DFT results

With AMSET without the carriers' screening of phonons (r2SCAN's bands fitted to HSE06's, with spin-orbit coupling), we obtain for KSb2Se4 in P-1 a Fröhlich scattering fraction for electrons in the impurity-free crystal at room temperature of 93 %, an AMSET peak σS² along the most favourable axis divided by σS² along the least favourable axis at equal n-type doping and 300 K of 4.0, a maximum n-type power factor along the best axis at room temperature (AMSET) of 12.8 μW/(cm K²), an electrical conductivity at an electron concentration of 10¹⁹ cm⁻³ and 300 K (AMSET) of 30 S/cm and a μn from AMSET at room temperature and 10¹⁹ electrons/cm³ of 19 cm²/(V s).
With AMSET without the carriers' screening of phonons (r2SCAN's bands fitted to HSE06's, with spin-orbit coupling), we obtain for Cu2HgSiTeS3 in Cm a Fröhlich scattering fraction for electrons in the impurity-free crystal at room temperature of 95 %, an AMSET peak σS² along the most favourable axis divided by σS² along the least favourable axis at equal n-type doping and 300 K of 2.2, a maximum n-type power factor along the best axis at room temperature (AMSET) of 6.6 μW/(cm K²), an electrical conductivity at an electron concentration of 10¹⁹ cm⁻³ and 300 K (AMSET) of 182 S/cm and a μn from AMSET at room temperature and 10¹⁹ electrons/cm³ of 113 cm²/(V s).